Calculated properties

We ran PBEsol on Cs2MgSnCl6 (Fm-3m) and found that its direction-averaged hole mass m_h (harmonic mean) is 1.264 mₑ, its shear modulus (VRH average) is 14.40 GPa, its VRH Young's modulus is 37.37 GPa, its c11 is 61.24 GPa and its c12 is 15.50 GPa. When ScInN2 (R-3m) is calculated with PBEsol, the direction-averaged hole mass m_h (harmonic mean) is 0.408 mₑ, the shear modulus (VRH average) is 110.3 GPa, the VRH Young's modulus is 278.5 GPa, the c11 is 385.3 GPa and the c12 is 113.7 GPa. When Cd2SnSiN4 (I-4) is calculated with r²SCAN, the direction-averaged hole mass m_h (harmonic mean) is 1.019 mₑ, the shear modulus (VRH average) is 68.25 GPa, the VRH Young's modulus is 179.1 GPa, the c11 is 230.1 GPa and the c12 is 121.3 GPa. We ran r²SCAN on CaAg2S2 (P-3m1) and found that its direction-averaged hole mass m_h (harmonic mean) is 0.485 mₑ, its shear modulus (VRH average) is 29.24 GPa, its VRH Young's modulus is 76.41 GPa, its c11 is 105.9 GPa and its c12 is 49.58 GPa. We ran PBEsol on Sr4BiTe2Br (I4/mmm) and found that its direction-averaged hole mass m_h (harmonic mean) is 0.358 mₑ, its shear modulus (VRH average) is 19.19 GPa, its VRH Young's modulus is 47.82 GPa, its c11 is 81.03 GPa and its c12 is 9.38 GPa. We ran r²SCAN on K2Li2SeTe (P4mm) (remark: doubtful) and found that its direction-averaged hole mass m_h (harmonic mean) is 0.783 mₑ. We ran HSE06 on RbLiPdF6 (P312) (remark: doubtful) and found that its direction-averaged hole mass m_h (harmonic mean) is 6.495 mₑ. When NaAgCdSiO4 (I-4) is calculated with PBEsol, the direction-averaged hole mass m_h (harmonic mean) is 3.212 mₑ, the shear modulus (VRH average) is 20.06 GPa, the VRH Young's modulus is 56.15 GPa, the c11 is 122.2 GPa and the c12 is 96.00 GPa. When In2PbBr6 (R3) is calculated with r²SCAN, the direction-averaged hole mass m_h (harmonic mean) is 2.537 mₑ. We ran AM05+U on MgCd2ZnTe4 (R3m) and found that its direction-averaged hole mass m_h (harmonic mean) is 0.229 mₑ. When Rb2Na2Mg3ZnAs4 (Fmm2) is calculated with rev-vdW-DF2 (remark: doubtful), the direction-averaged hole mass m_h (harmonic mean) is 0.521 mₑ. We ran r2SCAN+D4 on CaGa2SiP3N (Cm) (remark: doubtful) and found that its direction-averaged hole mass m_h (harmonic mean) is 0.636 mₑ. When Sr3PbO4 (Amm2) is calculated with r2SCAN+rVV10, the direction-averaged hole mass m_h (harmonic mean) is 0.309 mₑ and the maximum zone-centre phonon frequency ω_max of the modelled cell is 292.4 1/cm. We ran mBEEF on K4SeTe (R-3m) (remark: doubtful) and found that its direction-averaged hole mass m_h (harmonic mean) is 2.594 mₑ. We ran SCAN on Ca4SnGeP4 (Cm) and found that its direction-averaged hole mass m_h (harmonic mean) is 0.313 mₑ. We ran PBEsol on Rb2TeS2F4 (C2/m) (remark: doubtful) and found that its direction-averaged hole mass m_h (harmonic mean) is 2.410 mₑ. When MgCd2ZnSe4 (P-42m) is calculated with LDA, the direction-averaged hole mass m_h (harmonic mean) is 0.206 mₑ. When magnesite (MgCO3) (R-3c) (+0.75% biaxial strain in the (0001) plane) is calculated with WC, the direction-averaged hole mass m_h (harmonic mean) is 2.984 mₑ, the E(ε) − E(0) is 0.883 meV per atom and the average in-plane stress (σ_xx + σ_yy)/2 (tensile > 0) is 2.042 GPa. When Bi2S2Te (C2/m) is calculated with GLLB-SC (remark: doubtful), the direction-averaged hole mass m_h (harmonic mean) is 1.020 mₑ. When MgZn2CdTe2Se2 (Pm) is calculated with r²SCAN, the direction-averaged hole mass m_h (harmonic mean) is 0.280 mₑ and the maximum zone-centre phonon frequency ω_max of the modelled cell is 265.4 1/cm. We ran HSE06 on MgPbSn2Te4 (P2/m) (remark: doubtful: the gap is so narrow that the bands may be inverted) and found that its direction-averaged hole mass m_h (harmonic mean) is 0.065 mₑ. When Cs2TeCl4Br2 (I4/mmm) is calculated with r²SCAN, the direction-averaged hole mass m_h (harmonic mean) is 1.498 mₑ. When RbNaCd2P2 (P4mm) is calculated with MS1 (remark: doubtful), the direction-averaged hole mass m_h (harmonic mean) is 0.567 mₑ. We ran r2SCAN+rVV10 on Al4C2SSe (I-4) and found that its direction-averaged hole mass m_h (harmonic mean) is 0.460 mₑ.